DFT results

Calculations on a vacuum-separated ZrO2 (112) slab containing 8 cation planes and constructed from the tetragonal structure (space group P42/nmc) (top and bottom surfaces each with 5 H2O added per 37 Å², Miller indices of the 3.6 × 3.6 × 5.2 Å cell) with r2SCAN+rVV10 (remark: not checked against measurements; it may have no barrier to the lower form; only metastable) yield a change from the bulk in the spacing between cation layers 1 and 2 (counted from the surface, mean of both faces) of -0.9 %, a change from the bulk in the spacing between cation layers 2 and 3 (counted from the surface, mean of both faces) of 2.7 %, a change from the bulk in the spacing between cation layers 3 and 4 (counted from the surface, mean of both faces) of -0.6 % and a change from the bulk in the spacing between cation layers 4 and 5 (counted from the surface, mean of both faces) of 1.4 %.
With r2SCAN+rVV10, we obtain for a free-standing (-111) film of 5 cation layers cut from monoclinic (P21/c) HfO2 (with 4 HF taken up on each face per 44 Å² cell) (remark: not checked against measurements) a change from the bulk in the spacing between cation layers 1 and 2 (counted from the surface, mean of both faces) of 0.9 % and a change from the bulk in the spacing between cation layers 2 and 3 (counted from the surface, mean of both faces) of 0.5 %.
With r2SCAN+rVV10, we obtain for a free-standing Hf0.5Zr0.5O2 slab (parent phase: monoclinic P21/c, orientation: (-101), cation layers: 8) (3 HCl adsorbed on each side of the slab per 35 Å² cell, alternating Hf and Zr cation planes) (remark: not checked against measurements) a change from the bulk in the spacing between cation layers 1 and 2 (counted from the surface, mean of both faces) of 3.9 %, a change from the bulk in the spacing between cation layers 2 and 3 (counted from the surface, mean of both faces) of 1.2 %, a change from the bulk in the spacing between cation layers 3 and 4 (counted from the surface, mean of both faces) of 0.2 % and a change from the bulk in the spacing between cation layers 4 and 5 (counted from the surface, mean of both faces) of 1.5 %.
Calculations on a free-standing (01-12) film of 8 cation layers cut from α (corundum, R-3c) Al2O3 (indexed on a 4.8 × 4.8 × 13.0 Å cell, with 1 H2O taken up on each face per 24 Å² cell) with r2SCAN+rVV10 (remark: not checked against measurements) yield a change from the bulk in the spacing between cation layers 1 and 2 (counted from the surface, mean of both faces) of 0.6 %, a change from the bulk in the spacing between cation layers 2 and 3 (counted from the surface, mean of both faces) of 0.8 %, a change from the bulk in the spacing between cation layers 3 and 4 (counted from the surface, mean of both faces) of -0.2 % and a change from the bulk in the spacing between cation layers 4 and 5 (counted from the surface, mean of both faces) of 0.0 %.
With r2SCAN+rVV10, we obtain for free-standing wz-AlN(10-10) (bulk space group P6_3mc, thickness of 2 cation layers) (pristine surface) (remark: this method missed its lab check; it may have no barrier to the lower form; only metastable) a change from the bulk in the spacing between cation layers 1 and 2 (counted from the surface, mean of both faces) of -5.5 %.
Calculations on a β-Ga2O3(001) slab in vacuum (6 cation layers, bulk space group C2/m) (orientation referred to a 12.2 Å × 3.0 Å × 5.8 Å cell, 2×1 periodic cell, after adsorption of 2 HCl per 37 Å² on each face) with r2SCAN+rVV10 (remark: not checked against measurements) yield a change from the bulk in the spacing between cation layers 1 and 2 (counted from the surface, mean of both faces) of -0.2 %, a change from the bulk in the spacing between cation layers 2 and 3 (counted from the surface, mean of both faces) of -0.1 % and a change from the bulk in the spacing between cation layers 3 and 4 (counted from the surface, mean of both faces) of 0.0 %.
With r2SCAN+rVV10, we obtain for a free-standing (100) film of 6 cation layers cut from brookite (Pbca) TiO2 (indexed on a 9.2 × 5.4 × 5.1 Å cell, at +2% biaxial strain, bare) (remark: this method missed its lab check) a change from the bulk in the spacing between cation layers 1 and 2 (counted from the surface, mean of both faces) of -4.4 %, a change from the bulk in the spacing between cation layers 2 and 3 (counted from the surface, mean of both faces) of 0.6 % and a change from the bulk in the spacing between cation layers 3 and 4 (counted from the surface, mean of both faces) of -1.5 %.